Q: What does DFT (r2SCAN) give for V2PtC in P63/mmc?
A: The mean Bader basin volume (V) is 8.6 Å³, the mean Bader basin volume (Pt) is 19.5 Å³ and the mean Bader basin volume (C) is 10.2 Å³.

Task: estimate the DFT (r2SCAN) result for Eu2OCl3 in C2/m.
Answer: mean Bader basin volume (Eu) 17.8 Å³, mean Bader basin volume (O) 16.6 Å³ and mean Bader basin volume (Cl) 31.1 Å³

Q: What does DFT (r2SCAN) give for MgAgF<sub>3</sub> in R-3, rhombohedral?
A: The mean Bader basin volume (Ag) is 18.9 Å³, the mean Bader basin volume (Mg) is 4.5 Å³ and the mean Bader basin volume (F) is 14.3 Å³.

Q: What does DFT (r2SCAN) give for InAuHf<sub>4</sub> in P4/mmm, tetragonal?
A: The mean Bader basin volume (Hf) is 18.6 Å³, the mean Bader basin volume (Au) is 24.2 Å³ and the mean Bader basin volume (In) is 26.6 Å³.

Q: What does r2SCAN+U give for VRbCs<sub>2</sub>F<sub>6</sub> in R-3m, rhombohedral?
A: The mean Bader basin volume (Cs) is 35.4 Å³, the mean Bader basin volume (Rb) is 23.3 Å³, the mean Bader basin volume (V) is 7.7 Å³ and the mean Bader basin volume (F) is 15.8 Å³.

Task: estimate the DFT (r2SCAN) result for PdIrNb in Cmcm, orthorhombic.
Answer: mean Bader basin volume (Nb) 12.1 Å³, mean Bader basin volume (Ir) 18.9 Å³ and mean Bader basin volume (Pd) 15.8 Å³

Task: estimate the r2SCAN+rVV10 result for C2H6ClCuSe in P21/c.
Answer: mean Bader basin volume (Cu) 14.7 Å³, mean Bader basin volume (C) 11.1 Å³, mean Bader basin volume (H) 6.2 Å³, mean Bader basin volume (Se) 22.1 Å³ and mean Bader basin volume (Cl) 31.4 Å³

Q: What does DFT (r2SCAN) give for Ga<sub>7</sub>InAu<sub>3</sub> in R-3c, rhombohedral?
A: The mean Bader basin volume (Au) is 23.8 Å³, the mean Bader basin volume (In) is 22.3 Å³ and the mean Bader basin volume (Ga) is 16.2 Å³.

Task: estimate the DFT (r2SCAN) result for Rh<sub>3</sub>Sr<sub>2</sub>As<sub>2</sub> in C2/m, monoclinic.
Answer: mean Bader basin volume (Sr) 19.0 Å³, mean Bader basin volume (Rh) 21.8 Å³ and mean Bader basin volume (As) 21.1 Å³

Task: estimate the DFT (r2SCAN) result for Rh<sub>2</sub>MnNa<sub>3</sub>S<sub>6</sub> in C2/m, monoclinic.
Answer: mean Bader basin volume (Na) 9.0 Å³, mean Bader basin volume (Mn) 10.3 Å³, mean Bader basin volume (Rh) 14.2 Å³ and mean Bader basin volume (S) 24.8 Å³

Task: estimate the r2SCAN+rVV10 result for IrCdKCl<sub>6</sub> in P312, trigonal.
Answer: mean Bader basin volume (K) 21.6 Å³, mean Bader basin volume (Cd) 16.2 Å³, mean Bader basin volume (Ir) 14.8 Å³ and mean Bader basin volume (Cl) 30.4 Å³

Q: What does DFT (r2SCAN) give for Cs<sub>2</sub>SrN<sub>12</sub> in Cmcm, orthorhombic?
A: The mean Bader basin volume (Cs) is 35.6 Å³, the mean Bader basin volume (Sr) is 17.4 Å³ and the mean Bader basin volume (N) is 15.3 Å³.